Calculated properties

When BaPd2Bi2 [P21/m] is calculated with HSE06, the calculated band gap with spin-orbit coupling is 0.00 eV.